At the MACE-MPA-0 (machine-learned potential) level, the (001) facet of AlAuCaMg [No. 12] (slab thickness = 15.1 Å) shows a specific surface energy of 0.82 J m⁻².

According to DFT-HSE06, the (010) facet of Hf<sub>2</sub>NiP [No. 11] (slab thickness = 5.3 Å) (remark: doubtful: it includes the strain energy of another functional's geometry) has a specific surface energy of 2.35 J m⁻².

In the lab, CTa (phase not stated) shows a mean surface energy of 1.29 J/m² (1373 K). According to r²SCAN+rVV10, the (001) facet of rock-salt CTa [No. 225] (slab thickness = 8.9 Å) (remark: doubtful: it includes the strain energy of another functional's geometry) has a specific surface energy of 1.99 J m⁻².

According to PET-OMAD-S (machine-learned potential), the (001) facet of AlCaGaIr [No. 12] (slab thickness = 14.2 Å) has a specific surface energy of 1.01 J m⁻².

According to r²SCAN+D3(BJ)-ATM, the (100) surface of Cs2RbNbOF5 [I4mm] (6.6 Å film) has a specific surface energy of 0.34 J m⁻².

According to PET-OMAD-S (machine-learned potential), the (11-20) facet of Al<sub>3</sub>In<sub>2</sub>P<sub>5</sub> [No. 160] (slab thickness = 8.0 Å) has a specific surface energy of 0.82 J m⁻².

According to HISS, the (11-20) facet of Co<sub>2</sub>NiSi<sub>4</sub>Ti<sub>2</sub> [No. 164] (slab thickness = 5.7 Å) (remark: doubtful: it includes the strain energy of another functional's geometry) has a specific surface energy of 2.00 J m⁻².

According to r²SCAN+D3(BJ)-ATM, the (10-10) facet of CaGe<sub>3</sub>V [No. 194] (slab thickness = 21.3 Å) has a specific surface energy of 1.13 J m⁻².

At the r²SCAN+D3(BJ)-ATM level, the (010) facet of Mg<sub>2</sub>ScSn<sub>3</sub> [No. 65] (slab thickness = 7.1 Å) shows a specific surface energy of 0.57 J m⁻².

At the r²SCAN+rVV10 level, the (10-10) surface of Ni3Sn [P63/mmc] (4.5 Å film) (remark: doubtful: it includes the strain energy of another functional's geometry) shows a specific surface energy of 1.73 J m⁻².

According to WC, the (110) surface of Y2NiP [Amm2] (8.3 Å film) (remark: doubtful: it includes the strain energy of another functional's geometry) has a specific surface energy of 1.22 J m⁻².

At the WC level, the (001) facet of CdF<sub>6</sub>Zr [No. 225] (slab thickness = 8.4 Å) (remark: doubtful: it includes the strain energy of another functional's geometry) shows a specific surface energy of 0.28 J m⁻².

According to HISS, the (100) surface of Nb4W5 [I4/mmm] (9.6 Å film) (remark: doubtful: it includes the strain energy of another functional's geometry) has a specific surface energy of 4.06 J m⁻².

At the DFT-HSE06 level, the (110) facet of rock-salt HRu (slab thickness = 9.8 Å) (remark: doubtful: it includes the strain energy of another functional's geometry) shows a specific surface energy of 2.60 J m⁻².

According to HSEsol+SOC, the (110) facet of LuO<sub>4</sub>Ta [No. 12] (slab thickness = 11.3 Å) (remark: doubtful: it includes the strain energy of another functional's geometry) has a specific surface energy of 0.80 J m⁻².

At the DFT-HSE06 level, the (11-20) facet of CoRuSi<sub>2</sub>Ta<sub>2</sub> [No. 166] (slab thickness = 5.9 Å) (remark: doubtful: it includes the strain energy of another functional's geometry) shows a specific surface energy of 2.15 J m⁻².

At the DFT-PBEsol level, the (100) facet of Pd<sub>3</sub>Rh [No. 139] (slab thickness = 7.7 Å) shows a specific surface energy of 2.08 J m⁻².

According to TM, the (010) facet of Au<sub>5</sub>Ca<sub>6</sub>Pd [No. 65] (slab thickness = 15.1 Å) (remark: doubtful: it includes the strain energy of another functional's geometry) has a specific surface energy of 0.81 J m⁻².

According to DFT-HSE06, the (010) facet of HgMgS<sub>2</sub> [No. 33] (slab thickness = 12.2 Å) has a specific surface energy of 0.35 J m⁻².

At the HSEsol level, the (001) facet of Co<sub>8</sub>W [No. 139] (slab thickness = 7.0 Å) (remark: doubtful: it includes the strain energy of another functional's geometry) shows a specific surface energy of 2.33 J m⁻².

According to DFT-PBEsol, the (11-20) facet of Hf<sub>4</sub>InMgN<sub>2</sub> [No. 187] (slab thickness = 4.8 Å) has a specific surface energy of 1.90 J m⁻².

At the WC level, the (11-20) facet of AgAu [No. 187] (slab thickness = 8.6 Å) (remark: doubtful: it includes the strain energy of another functional's geometry) shows a specific surface energy of 1.33 J m⁻².

At the optB86b-vdW level, the (10-10) facet of Hf<sub>6</sub>Sn<sub>2</sub>Zn [No. 189] (slab thickness = 19.8 Å) (remark: doubtful: it includes the strain energy of another functional's geometry) shows a specific surface energy of 2.02 J m⁻².

According to r²SCAN+SOC, the (100) facet of Nb<sub>6</sub>PtV [No. 139] (slab thickness = 9.1 Å) (remark: doubtful: it includes the strain energy of another functional's geometry) has a specific surface energy of 2.29 J m⁻².